Si(100)-(2×1) surface made up of H–Si–Si–NH2 dimers with all NH2 groups on one side of the row, band of the bend of SiH bonded to three Si (4 modes per cell) at the reacting site after the step N-H* + MoO2Cl2 → N-MoO2Cl* + HCl, supercell cross-section 1.2 nm² by r2SCAN+rVV10 (remark: the product may have lower forms) => ω_harm (lowest mode of the band) 606 cm-1, harmonic wavenumber of the highest mode in the band 636 cm-1, ν̃_harm (E ⊥ surface) 607 cm-1, harmonic frequency for in-plane polarization 614 cm-1
gas-phase reaction Ir(C5Me5)(CO)2 + NH3 → Ir(NH2)(CO)2 + C5Me5H by transition-state theory on CCSD(T)//PBE0-D3(BJ) (remark: not checked against measurements; the saddle lies below the separated products; the barrier from the reactants' complex may be much higher) => log10 of the rate per molecule in s⁻¹ at a co-reactant partial pressure of 100 Pa and 200 °C -13.7, log10 of the rate per molecule in s⁻¹ at a co-reactant partial pressure of 100 Pa and 300 °C -11.0, log10 of the rate per molecule in s⁻¹ at a co-reactant partial pressure of 100 Pa and 400 °C -9.1